In1 La1 Se2 (space group Pmn21) by optB88-vdW (remark: doubtful: it includes the strain energy of another functional's geometry) -> formation energy -1.41 eV/atom
I6 Rb1 Sb1 Zn1 (space group P312) by LDA (remark: doubtful) -> reciprocal of the direction-averaged inverse hole effective mass 2.949 m_e
P3 Y2 Zr1 (space group Fmmm) by r2SCAN -> computed band gap 0.00 eV
Ca1 La2 O6 Sn1 (space group R3), lattice fixed to that of PbLa2SnO6 by HSE06 -> computed smallest valence-to-conduction band gap at the same k-point 5.076 eV
Mg1 S4 Zn3 (space group P-43m), under biaxial strain of -4.5% in the (001) plane, other dimensions fixed by r2SCAN -> strain-induced change in total energy 46.54 meV per atom, mean in-plane stress (negative in compression) -8.787 GPa
As3PTe6 (space group Cm) by r²SCAN+D3(BJ) (remark: doubtful) -> reciprocal of the direction-averaged inverse hole effective mass 0.160 m_e
YZnPO (space group R-3m) by HSE06 -> computed band gap 2.03 eV
Cd2 S1 Se2 Te1 Zn2 (space group P1) by AM05 -> cell volume per atom 25.9 Å³ per atom